Computed values

Within PBEsol ΔSCF on r²SCAN+rVV10 geometries, a surface Hf atom (bonded to 4 F and 4 O; 2.2 Å below the adsorbate-free surface's top heavy atom) beside intact adsorbed Mo(CO)6 on F-terminated m-HfO2(-111) (18.3 F nm⁻²) (coverage 0.76 per nm²) (remark: its lab check passed, but had no case like this; the surface is metastable, as it has a lower form; a bond of the surface opens; less sure, as electrons probably drifted into a level that the hole pulls down; less sure for a transition metal in a compound) is found to have a Hf 4f7/2 BE shift from the substrate signal of 0.94 eV.